We ran DFT (LDA) on Ba4Tl3InBi3As in No. 8 (remark: doubtful: it includes the strain energy of another functional's geometry) and found that its ΔE_mix vs. Cm Ba4Tl3InAs4 and Cm Ba4Tl3InBi4 is 9.157 meV per atom.